Calculated properties

[CCSD(T)//ωB97X-D3(BJ)] the gas-phase dissociation GeMe2F → GeMe2 + F (remark: not checked against measurements; a structure keeps a stray imaginary mode): BDE at 0 K = 4.35 eV